First-principles data

1. ZrAgSn [P-62m], constrained to the ZrAgAl lattice: PBEsol elastic modulus C33 205.2 GPa, elastic modulus C44 65.38 GPa, Hill-averaged Poisson ratio 0.396, longitudinal sound speed in the polycrystalline material 5.045 km/s, aggregate shear-wave velocity VS 2.094 km/s, θD from elastic constants 267.5 K